{"compound": "C12H18", "space_group": "#2", "method": "r2SCAN+rVV10 and r2SCAN", "polaron mass for holes [m0]": 2.0}
{"compound": "AuKMgTe2", "space_group": "#67", "system": "197Au Mössbauer spectroscopy", "method": "r2SCAN+rVV10", "quadrupolar splitting for Au [mm/s]": -4.87, "principal component of the electric field gradient at the gold site [×10²¹ V/m²]": -44.6, "EFG asymmetry (Au)": 0.43}
{"compound": "EuPo", "space_group": "#225", "method": "r2SCAN+U", "θ_CW [K]": -27}
{"compound": "Ba4O10Zr3", "space_group": "#139", "system": "Nb_Zr, 2a site, fractional coordinates 0, 0, 0, growth limit where the defect forms most readily", "method": "r2SCAN with HSE06 band edges", "remark": "further charges may be stable", "charge-state +1 formation energy (E_F at the VB maximum) [eV]": -3.78, "charge-state -1 formation energy (E_F at the VB maximum) [eV]": 4.90, "charge-state -2 formation energy (E_F at the VB maximum) [eV]": 9.55}
{"compound": "Lu6Ge4O17", "space_group": "P2/c", "system": "Sb on Ge's site, site 4g at 0.28 0.08 0.23, in the growth that favours it most", "method": "r2SCAN with HSE06 band edges", "charge-state +1 formation energy (E_F at the VB maximum) [eV]": -1.44, "charge-state 0 formation energy (E_F at the VB maximum) [eV]": 2.12, "charge-state -1 formation energy (E_F at the VB maximum) [eV]": 5.46}
{"compound": "AuCaLaTe3", "space_group": "#63", "method": "r2SCAN+rVV10", "principal component of the electric field gradient at the gold site [×10²¹ V/m²]": 7.36, "EFG asymmetry (Au)": 0.98, "size of the Au NMR quadrupolar coupling C_Q [MHz]": 97.3, "highest pure quadrupole resonance frequency of gold [MHz]": 55.9}
{"compound": "F6FrMn2", "space_group": "#74", "method": "r2SCAN+U", "first-neighbor distance r(Mn–F) [Å]": 1.91, "first-neighbor distance r(Fr–F) [Å]": 3.13}
{"compound": "Pnnm NiSb2(110) on C2/c Bi2Se3O10(100)", "method": "r2SCAN+rVV10 with HSE06 band edges", "remark": "this method failed a lab check: a barrier's change between two metals on one substrate", "Schottky barrier Φ_n [eV]": 1.64}
{"compound": "SrCoIrP2", "space_group": "I-4m2", "system": "193Ir Mössbauer spectrum", "method": "r²SCAN", "quadrupolar splitting for Ir [mm/s]": 0.74, "principal component of the electric field gradient at the iridium site [×10²¹ V/m²]": 4.77, "EFG asymmetry (Ir)": 0.00}
{"compound": "AlLa3MgS7", "space_group": "#173", "system": "n-type carriers", "method": "HSE06+SOC", "Seebeck coefficient α for a doping density of 1e+21/cm³ at 300 K [μV K⁻¹]": -8}
{"compound": "Co6Hf2Mn", "space_group": "#69", "method": "r2SCAN+SOC", "m_L(Mn) with spins along the c direction [μB]": 0.017, "hafnium orbital moment m_orb for S ∥ a [μB]": -0.038, "manganese orbital moment m_orb for S ∥ a [μB]": 0.023}
{"compound": "Ir2CoSi", "space_group": "Cmcm", "method": "r2SCAN+SOC", "m_L(Ir) with spins along the c direction [μB]": 0.011, "m_L(Si) with spins along the c direction [μB]": 0.001, "Ir orbital moment for magnetization along the b axis [μB]": 0.025, "Co orbital moment for magnetization along the b axis [μB]": 0.068, "Si orbital moment for magnetization along the b axis [μB]": -0.006}
{"compound": "Fe2Pd8As", "space_group": "C2/m", "method": "r2SCAN+SOC", "Fe orbital moment for magnetization along the b axis [μB]": 0.055, "As orbital moment for magnetization along the b axis [μB]": -0.003, "m_L(Fe) with the spin axis along [0.14 0 1] [μB]": 0.059, "m_L(As) with the spin axis along [0.14 0 1] [μB]": -0.001}
{"compound": "SnSe1−xTex (x = 0.375)", "space_group": "#62", "system": "statistically disordered mixed crystal", "method": "HSE06", "computed bandgap bowing coefficient b [eV]": 0.09}
{"compound": "I4/mmm Sr4P2O(001)/I-43d Bi4Ge3O12(100)", "method": "r2SCAN+rVV10 with HSE06 band edges", "remark": "this method missed its lab check", "conduction band offset (Sr4P2O relative to Bi4Ge3O12) [eV]": 0.09}
{"compound": "PtSb2Sr2", "space_group": "#12", "method": "r2SCAN+rVV10", "principal component of the electric field gradient at the platinum site [×10²¹ V/m²]": 31.6, "EFG asymmetry (Pt)": 0.02}